Computed values

* surface obtained by adding 9.1 Cl atoms per nm² to bare Cu(111), recoil ejection of CuCl from the surface, 5.297 eV outward recoil normal to the surface applied to all of CuCl including shared ligands, one trajectory, 9 Cu-Cu, 2 Cu-Cl, 2 Cl-Cu bonds to the surface, Cu 1.60 Å below the highest atom, A = 0.66 nm², T = 0 K: r²SCAN molecular dynamics maximum attractive force on the departing CuCl 2.10 eV/Å, increase in CuCl height at maximum force F_max 0.690 Å, ejection angle from the surface normal as the CuCl clears the surface 25 °, translational kinetic energy of CuCl parallel to the surface at the moment of escape 0.07 eV, E_kin (rot. + vib.) of the outgoing CuCl as it escapes the surface 0.41 eV, kinetic energy in the slab upon escape of the CuCl species 1.02 eV